Simulation summary

At the PET-OMat-S (machine-learned potential) level, SrCo2As2 in I4/mmm shows a minimum optical phonon frequency ω_min at the Γ point (imaginary modes negative) of 108.5 cm-1.

According to rVV10, ZrSn₂S₃Te₃ in P3m1 has a minimum optical phonon frequency ω_min at the Γ point (imaginary modes negative) of 16.06 cm-1.

According to DFT (PBEsol), LaNaTe₂ in P3̄m1 has a minimum optical phonon frequency ω_min at the Γ point (imaginary modes negative) of 83.92 cm-1, an average κ_L at 300 K of 1.595 W/(m·K), a κ_lat ⊥ c at 300 K of 1.949 W/(m·K), a phonon thermal conductivity along the c-axis at 300 K of 0.889 W/(m·K) and an average lattice thermal conductivity of the isotopically pure crystal at 300 K of 1.605 W/(m·K).

According to SevenNet-l3i5 (machine-learned potential), Fe₂LaSi₂ in I4/mmm has a minimum optical phonon frequency ω_min at the Γ point (imaginary modes negative) of 120.7 cm-1.

According to DFT (PBEsol), MoSbAs in C2/m has a minimum optical phonon frequency ω_min at the Γ point (imaginary modes negative) of 100.6 cm-1.

At the DFT (PBEsol) level, Al₄Li₃Sr₂Si in P4̄m2 shows a minimum optical phonon frequency ω_min at the Γ point (imaginary modes negative) of 72.20 cm-1, a phonon-limited basal-plane resistivity at 300 K of 29.88 μΩ-cm, a ρ_ph(300 K) along c of 132.0 μΩ-cm, an electron-phonon coupling parameter of 0.614 and a conduction-electron mean free path at 300 K of 4.480 nm.

At the DFT (PBEsol) level, Hg₅Pb₃S₆Se₂ in P3m1 (keeping the Cd₃Hg₅S₆Se₂ lattice) shows a minimum optical phonon frequency ω_min at the Γ point (imaginary modes negative) of -44.62 cm-1.

At the DFT (PBEsol) level, RhV in Pmma (remark: doubtful) shows a minimum optical phonon frequency ω_min at the Γ point (imaginary modes negative) of 75.80 cm-1.